Calculated properties

r²SCAN run on 6H-AlAs [P63mc] finished: ΔEf = -0.62 eV/atom [measured: AlAs (F-43m): formation enthalpy = -27.8 kcal/mol (298 K)]
HSE06 run on K₃Li₄Lu₇SnO₁₆ [R3m] finished: calculated Eg = 4.32 eV
at 0 K, r2SCAN run on KNa₃Ta₄Si₈O₂₈ [P1] finished: maximum rij^S = 0.64 pm/V, highest ratio of constant-strain n³r to relative permittivity along the field = 0.26 pm/V, clamped n³r along the optimal direction = 3.4 pm/V
PBEsol run on SrCuZn₂ [R3̄m] finished: bulk elastic modulus = 52 GPa
r2SCAN+rVV10 run on BaZnGeO₄ [P6₃] finished: crystallographic density Dx = 5.19 g/cm³, energy relative to competing phases = 18 meV atom⁻¹, atomization energy per atom = 5.06 eV/atom
r²SCAN run on ScAlB4 [P6/mmm], spin-orbit: if heavy finished: r2SCAN square-wire resistivity ρ (w = 8 nm, T = 300 K, any SOC correction included) = 13.8 μΩ cm
r2SCAN+rVV10 run on K4BeSb2 [R-3m], (0001) surface finished: specific surface energy = 0.19 J m⁻²
Boltzmann equation in r2SCAN+U run on HfV₂O₆ [C2/m] (remark: without scattering by spins) finished: κ_lat anisotropy ratio (max/min) at 300 K from BTE calculations using r2SCAN with a Hubbard U correction = 1.87, lowest directional κL at 300 K (r2SCAN+U, phonon BTE) = 4.74 W/m-K, mean phonon thermal conductivity κph at 300 K calculated using r2SCAN with a Hubbard U correction = 7.00 W/m-K